First-principles data

| Formula | Space group | Theory | Specific heat at constant volume at 298 K [J/g·K] |
|---|---|---|---|
| Al2Ge2O7 | C2/c, #15 | r²SCAN | 0.588 |